DFT results

[RPBE//rev-vdW-DF2] reaction Rh(acac)(cod)* → Rh(acac)* + cod* on Rh(111) precovered with 1.3 acac per nm², 1.57 nm² cell, acac: acetylacetonate, cod: 1,5-cyclooctadiene: energy of the transition state relative to the gas-phase reactant = 3.62 eV